Computed values

crystal, space group, theory, density of states within about 0.2 eV of the Fermi energy [states/eV per atom]
CuAl₈, "I4/mmm, #139", DFT (LDA), 0.323